trigonal Fe2Co (P-3m1), -1.2% biaxial strain in the (0001) plane; HSE12s; net moment: 2.64 μB/atom
Ti2W3Ni (C2); HSE06; theoretical band gap: 0.00 eV
trigonal K2PbMnV2O8 (P-3m1); PET-OMat-S (machine-learned potential); volume: 15.1 Å³/atom
tetragonal ordered In0.5Ga0.5As0.5Sb0.5 (P4/mmm); LDA; density of states within about 0.2 eV of the Fermi level: 0.529 states/eV per atom; mean Fermi velocity: 8.547 10⁵ m/s